Zr2VCN2 (Imm2), (010) surface, 6.7 Å film by PBEsol => ⟨dNN⟩ 2.137 Å, slab thickness d between the centres of the outermost atoms 4.576 Å, shortest interatomic distance 1.937 Å
orthorhombic NaCuZrTe3 (001) surface (Pnma, No. 62), 16.3 Å film by HSE06 => ⟨dNN⟩ 2.783 Å, slab thickness d between the centres of the outermost atoms 16.01 Å, shortest interatomic distance 2.516 Å